DFT results

## IrTiSi4 [R-3m], at 2 GPa
PBEsol results
density of states within about 0.2 eV of the Fermi energy: 0.362 states/eV per atom

## Si-III
GFN1-xTB (tight binding) results
shear modulus (VRH average): 42.69 GPa
polycrystalline Young's modulus (Hill): 106.7 GPa
energy relative to the diamond cubic phase: 163.9 meV/atom
Poisson's ratio from the Hill-averaged bulk and shear moduli: 0.250
empirical Vickers hardness estimate: 6.447 GPa
vL (polycrystal): 7.444 km s⁻¹
experiment: Si (Fd-3m): shear modulus = 66.6 GPa (isotropic aggregate from single-crystal data); Si (cubic, Fd-3m): Knoop hardness = 1150 kgf/mm², or 11.28 GPa (298 K), longitudinal speed of sound = 9 km/s; Si (diamond, Fd-3m): Poisson's ratio = 0.27 (single crystal, 300 K); Si (phase not stated): Young's modulus = 170 GPa (polycrystal, 298 K, polysilicon, uncertainty 10 GPa)

## Ag2ClBr [R-3m]
GFN1-xTB (tight binding) results
mean atomic volume: 23.4 Å³ per atom

## V6OsGe [Pm-3], +3% uniaxial strain along [110]
PBE results
density of states within about 0.2 eV of the Fermi energy: 0.880 states/eV per atom
energy relative to the unstrained structure: 8.462 meV/atom
uniaxial tensile stress (negative in compression): 6.641 GPa

## Ga2LaO6Y [I-42m, tetragonal]
r²SCAN results
remark: doubtful
orientationally averaged effective hole mass (harmonic average): 0.869 m₀

## 1T-Se2Ti [P-3m1, trigonal], (0001) plane strained biaxially by +2%
LDA results
lowest zone-center optical phonon frequency (negative if imaginary): 142.1 cm⁻¹

## corundum-type In2S3, (11-20) plane strained biaxially by +3%
HSE06@PBE results
calculated energy gap: 1.15 eV
experiment: unstrained In2S3 (β, I41/amd): band gap = 2.0 eV (direct)

## ZnTiO3 [Pm-3m]
r²SCAN results
crystal density: 4.847 g/cc
average nearest-neighbor distance: 2.062 Å
a-axis length: 3.809 Å
average Zn-site bond length (12 nearest neighbors): 2.693 Å
experiment: ZnTiO3 (R-3): density = 5.12 g/cm³ (298 K)